{"formula": "ZnHg2CaTe4", "sg": "No. 82", "xc": "r2SCAN+rVV10", "calculated VBM–CBM gap [eV]": 0.94}
{"formula": "Ga2Zr6C", "sg": "No. 14", "xc": "DFT-PBEsol", "shear elastic modulus [GPa]": 48, "tensile modulus [GPa]": 126}
{"formula": "Sc2PtSi", "sg": "Amm2", "xc": "DFT-r2SCAN", "shear elastic modulus [GPa]": 50, "tensile modulus [GPa]": 130}
{"formula": "Ir6Zr2B", "sg": "No. 225", "xc": "DFT-r2SCAN", "ΔE_f [eV/atom]": -0.89}
{"formula": "Ba(O2)2", "sg": "C2/c", "xc": "DFT-r2SCAN", "ρ [g/cc]": 4.63, "signed distance to the hull of all other phases (positive above) [meV per atom]": 58, "E_coh per atom [eV/atom]": 3.89, "DOS at the Fermi level [per eV per atom]": 0.40}
{"formula": "Mg2BiO4", "sg": "No. 17", "case": "carriers: electrons", "xc": "HSE06 with spin-orbit coupling where it matters, at 300 K", "conduction-band DOS effective mass from HSE06 [m_e]": 0.97}
{"formula": "NiSi2P3", "sg": "No. 44", "case": "(010) facet", "xc": "DFT-r2SCAN", "remark": "on (010), N next to Si, H to P", "r2SCAN E_act for NH3_ads dissociation [eV]": 0.79, "r2SCAN dissociative adsorption energy of NH3 (adjacent fragments) [eV]": -1.04, "NH3 dissociation TS energy (r2SCAN) [eV]": -0.364}
{"formula": "otavite (CdCO3)", "sg": "No. 167", "xc": "r2SCAN+rVV10", "ΔE_f [eV/atom]": -1.54, "experiment": "formation enthalpy = -754 kJ/mol (trigonal)"}
{"formula": "SnZrO3", "sg": "No. 148", "xc": "DFT-HSE06", "calculated VBM–CBM gap [eV]": 2.94}
{"formula": "Mo4ThNa4O16", "sg": "No. 88", "case": "(001) facet", "xc": "DFT-r2SCAN", "E_surf [J m-2]": 0.46}
{"formula": "AgNiPd2O6", "sg": "Cmmm", "xc": "DFT-r2SCAN", "shear elastic modulus [GPa]": 61, "tensile modulus [GPa]": 167}
{"formula": "Nb7Ba8O24", "sg": "No. 156", "case": "neutral oxygen vacancy (V_O)", "xc": "DFT-r2SCAN", "vacancy-induced change in total magnetic moment [μ_B]": 0.94}
{"formula": "NaPd6Zn2", "sg": "P42/mnm", "xc": "DFT-r2SCAN", "ρ [g/cc]": 9.83, "signed distance to the hull of all other phases (positive above) [meV per atom]": 92, "E_coh per atom [eV/atom]": 3.47, "DOS at the Fermi level [per eV per atom]": 0.43}
{"formula": "Cd2Zr4N", "sg": "No. 227", "xc": "r2SCAN+rVV10", "shear elastic modulus [GPa]": 51, "tensile modulus [GPa]": 136}
{"formula": "Zn8Y3", "sg": "No. 71", "xc": "DFT-r2SCAN", "calculated VBM–CBM gap [eV]": 0.00}
{"formula": "ThGeTe", "sg": "I4/mmm", "xc": "r2SCAN+rVV10", "surface energy of the most stable facet and termination [J m-2]": 0.43, "work function of the most stable termination of the lowest-energy surface [eV]": 4.94}
{"formula": "Ni4LaB", "sg": "No. 191", "case": "(0001) facet, no spin", "xc": "DFT-r2SCAN", "E_surf [J m-2]": 1.67}
{"formula": "WSr3O6", "sg": "No. 148", "xc": "DFT-r2SCAN", "bulk modulus B [GPa]": 103}
{"formula": "B2 GaRu", "sg": "No. 221", "xc": "r2SCAN+rVV10", "net spin moment [μB per atom]": 0.00}
{"formula": "RuScGe", "sg": "No. 189", "case": "(11-21) facet", "xc": "r2SCAN+rVV10", "E_surf [J m-2]": 2.07}
{"formula": "Zr6CN", "sg": "No. 163", "xc": "DFT (LDA)", "net spin moment [μB per atom]": 0.00}
{"formula": "In4Cu3Sr8N5", "sg": "No. 71", "xc": "r2SCAN+rVV10", "shear elastic modulus [GPa]": 30, "tensile modulus [GPa]": 77}
{"formula": "Ti2Sc2N3", "sg": "No. 12", "case": "interstitial nickel atom (Ni_i)", "xc": "DFT-r2SCAN", "binding energy (BE) of one additional Ni atom [eV]": -2.10, "ΔV on adding one Ni atom [Å^3]": 9.6, "change in total magnetic moment of the cell on adding one Ni atom [μ_B]": 0.00}
{"formula": "AgHg2AlS4", "sg": "I-42m", "xc": "DFT-HSE06", "calculated VBM–CBM gap [eV]": 1.61}